Ni$_2$Si (#62), chromium at an interstitial site / optB86b-vdW on r2SCAN geometries (remark: not checked against measurements; it pushes an atom of Ni off its site) / dissolution energy of Cr, referenced to bulk Cr: 3.70 eV
gaseous InCl2(NEtMe), name: dichloro(ethylmethylamido)indium / G0W0@ωB97X-D3(BJ)//ωB97X-D3(BJ) (remark: not checked against measurements) / binding energy of the occupied level numbered 8 from the HOMO, degenerate sets counted once: 13.0 eV / binding energy of the occupied level numbered 9 from the HOMO, degenerate sets counted once: 13.1 eV / binding energy of the occupied level numbered 10 from the HOMO, degenerate sets counted once: 13.9 eV / binding energy of the occupied level numbered 11 from the HOMO, degenerate sets counted once: 14.3 eV / binding energy of the occupied level numbered 12 from the HOMO, degenerate sets counted once: 14.9 eV / binding energy of the occupied level numbered 13 from the HOMO, degenerate sets counted once: 15.9 eV
wurtzite GaN, manganese atom occupying a gallium lattice site next to a boron atom occupying a gallium lattice site, charge +1, spin 3/2, about C1 symmetry, nucleus: Mn with 4 N at 1.87 to 1.94 Å, part of the defect and with the most spin / HSE (remark: transition-metal guests' couplings missed their lab check; the orbital term is left out, and may be large) / manganese-55 hyperfine tensor eigenvalue closest to zero: -46.3 MHz / manganese-55 hyperfine tensor eigenvalue with the second-largest absolute value: -68.2 MHz / ⁵⁵Mn hyperfine matrix eigenvalue with the largest absolute value: -128 MHz / core-polarisation part of the ⁵⁵Mn Fermi contact term: -261 MHz
atomic N adlayer on the Ni/Si-terminated NiSi(010) surface, b<a<c, N areal density 5.2 nm⁻² / rev-vdW-DF2 (remark: this method missed its lab check on pure metals) / layer adsorption energy per N atom, referenced to NH$_3$(g) minus 3/2 H$_2$(g), exothermic negative: -0.20 eV